NiCu3 (I4/mmm), point defect Pd(Ni), 1 in every 8 substituted; DFT (PBEsol); electronic DOS in a window of about ±0.4 eV centered on the Fermi energy 0.579 states/eV per atom
Pt3Se4Te2 (R3); HSE06+D3(BJ); electronic DOS in a window of about ±0.4 eV centered on the Fermi energy 0.210 states/eV per atom
Ca2ZnGa7 (P-4m2), neutral point defect C(i), supercell of 30 atoms; r2SCAN+SOC; electronic DOS in a window of about ±0.4 eV centered on the Fermi energy 0.234 states/eV per atom
BaSrRhGe (R3m), point defect Hf(Sr), 1 in every 7 substituted; SG4; electronic DOS in a window of about ±0.4 eV centered on the Fermi energy 0.886 states/eV per atom